DFT results

a 5-atom Rh cluster on α-cristobalite SiO2(101) with 4.9 single silanols per nm², lowest heaped or upright form by r²SCAN+rVV10 (remark: may include a change of the surface itself) → minimum intra-cluster Rh-Rh bond length 2.43 Å, shortest bond length to surface O 2.18 Å, cluster net charge from Bader analysis 0.06 e, μ$_{spin}$(cluster), Hirshfeld 3.0 μB, cluster–support adhesion energy, E$_{adh}$ (gas-phase cluster fixed in the adsorbed geometry as reference, positive for binding) 2.15 eV
a 6-atom Rh cluster on Ta(110), lowest flat-lying form by r²SCAN+rVV10 → minimum intra-cluster Rh-Rh bond length 2.86 Å, shortest bond length to surface Ta 2.46 Å, cluster net charge from Bader analysis -5.06 e, μ$_{spin}$(cluster), Hirshfeld 0.0 μB, cluster–support adhesion energy, E$_{adh}$ (gas-phase cluster fixed in the adsorbed geometry as reference, positive for binding) 33.66 eV
cluster of 3 Rh atoms on the clean β-Si$_3$N$_4$(0001) surface, lowest heaped or upright form by r²SCAN+rVV10 (remark: an atom lies within the surface; the surface is metastable, as it has a lower form) → minimum intra-cluster Rh-Rh bond length 2.47 Å, shortest bond length to surface N 2.00 Å, cluster net charge from Bader analysis 0.10 e, μ$_{spin}$(cluster), Hirshfeld 0.0 μB, cluster–support adhesion energy, E$_{adh}$ (gas-phase cluster fixed in the adsorbed geometry as reference, positive for binding) 9.39 eV
Rh_3 on clean RuO$_2$(110), lowest heaped or upright form by GGA-PBEsol (remark: the slab's magnetism may be an artefact) → minimum intra-cluster Rh-Rh bond length 2.29 Å, shortest bond length to surface O 1.95 Å, cluster net charge from Bader analysis 0.92 e, μ$_{spin}$(cluster), Hirshfeld 1.3 μB, cluster–support adhesion energy, E$_{adh}$ (gas-phase cluster fixed in the adsorbed geometry as reference, positive for binding) 6.13 eV